At the r²SCAN level, rhombohedral AlRhO₂ (space group R-3m, no. 166) shows a volume of 10 Å³/atom.